First-principles data

When an O vacancy near the interface of nitrided SiO2 on 4H-SiC(11-20) (5.3 Å deep in the a-SiO2 layer measured from interface 1, bonded to 2 Si) is calculated with HISS (remark: one site in one model; shallow levels aren't counted), the stable charge across the gap of 4H-SiC is 0.00 e.